DFT results

transition-state theory on r²SCAN+rVV10 run on amorphous Si3N4 with 4.3 NH2 and 4.3 NH per 100 Å² of surface, dimethylbis(methylcyclopentadienyl)hafnium adsorbed, simulation cell cross-section 2.33 nm² (remark: not checked against measurements; one patch of a glass that a learned potential made; the slab has a lower form) finished: Arrhenius activation energy of molecular desorption at 250 °C = 0.78 eV, log₁₀ of the Arrhenius prefactor for desorption of the intact molecule, in s⁻¹, at 250 °C = 17.9, log10 of the rate constant for non-dissociative desorption in s⁻¹ at 150 °C = 8.5, log10 of the rate constant for non-dissociative desorption in s⁻¹ at 250 °C = 10.3, log10 of the rate constant for non-dissociative desorption in s⁻¹ at 350 °C = 11.5, log10 of the rate constant for non-dissociative desorption in s⁻¹ at 450 °C = 12.4